Q: What does r²SCAN give for substitutional zinc (Zn_Hf) near the interface in an amorphous HfO2-on-In3GaZn2O8 stack, both layers amorphous (5.8 Å into the amorphous HfO2 from interface 2, at a site bonded to 6 O) (remark: one site in one model; a metastable level in HSE06; involves a charge at which the stack's own anions bond to each other; the same calculation in HSE06 missed its lab check)?
A: The trap energy E_T − E_V for the 0/-1 transition, with respect to the a-In3GaZn2O8 valence band is 0.34 eV.

Q: What does HISS give for substitutional nitrogen (N_O) near the interface in an amorphous Al2O3-on-In3GaZn2O8 stack, both layers amorphous (6.9 Å into the amorphous In3GaZn2O8 from interface 1, at a site bonded to 1 Ga + 1 In + 2 Zn) (remark: one site in one model; the glass itself may hold the carrier; includes a wider rearrangement of the stack; not converged with the cell's size; the same calculation in HSE06 missed its lab check)?
A: The trap energy E_T − E_V for the +3/-1 transition, with respect to the a-In3GaZn2O8 valence band is 2.27 eV.